| Compound | Space group | Case | Functional | Remark | CBM depth below vacuum [eV] | lab value |
|---|---|---|---|---|---|---|
| CdAg2SiSe2S2 | C2 | (001) surface, terminated by half a plane of Cd, with Se beneath, from the bulk band edges | HSE06 hybrid DFT | - | 4.25 | - |
| BaVO2(SeO3)F | Pbca | (100) surface, ending in O (out of BaO) over Se, O, 2 O, Ba (out of BaO), F, V, O, O, V, F and BaO, from the bulk band edges | HSE06 hybrid DFT | - | 3.35 | - |
| PtRb2C2 | P-3m1 | (10-10) surface, Rb-terminated, with PtC2 beneath, from the bulk band edges | HSE06 hybrid DFT | The ionisation energy lies outside the usual range, so it may be wrong | 0.35 | - |
| GaScO3 | C2/c | (001) surface, terminated by 3 O, with Ga beneath, from the bulk band edges | r2SCAN meta-GGA | - | 2.70 | - |
| LaP2 | Cc | (110) surface, ending in half a plane of P over 2 P, from the bulk band edges | HSE06 hybrid DFT | - | 4.03 | - |
| InZnF3 | Cmcm | (041) surface, F-terminated, with In, Zn, F and F beneath, from the bulk band edges | r2SCAN+rVV10 | - | 4.73 | - |
| AlSbO4 | I4_1md | (110) surface, terminated by 2 O, with AlSb beneath, from the bulk band edges | HSE06 hybrid DFT | - | 5.84 | - |
| K2Te3 | Pnma | (100) surface, Te-terminated, with K2Te beneath, from the bulk band edges | r2SCAN+rVV10 | - | 4.08 | - |
| LiScSi2O6 | C2/c | (100) surface, ending in half a plane of O over O, Si, half a plane of O and LiSc, from the bulk band edges | r2SCAN meta-GGA | - | 2.84 | - |
| fluorite PuO2 | - | (331) surface, O-terminated, with Pu beneath, from the bulk band edges | r2SCAN meta-GGA | - | 3.47 | - |
| 15R-ZnS | R3m | (01-12) surface, terminated by half a plane of Zn, with S, Zn and S beneath, from the bulk band edges | r2SCAN meta-GGA | - | 3.61 | ZnS (phase not stated): electron affinity = 3.9 eV (300 K) |
| TaBaRbS4 | Pnma | (101) surface, terminated by 2 S, with Rb beneath, from the bulk band edges | r2SCAN+rVV10 | - | 2.58 | - |
| RbYS2 | R-3m | (10-11) surface, ending in half a plane of Rb over S, from the bulk band edges | HSE06 hybrid DFT | - | 1.62 | - |
| La(CN2)F | Cmcm | (100) surface, ending in La(CN2)F over La(CN2)F, from the bulk band edges | r2SCAN meta-GGA | - | 1.84 | - |
| ZnCdSe2 | Pnma | (001) surface, Se-terminated, with Cd beneath, from the bulk band edges | r2SCAN+rVV10 | - | 4.60 | - |
| perovskite KNiF3 | Pm-3m | (210) surface, ending in NiF2 over KF, from the bulk band edges | r2SCAN+U | - | 1.96 | - |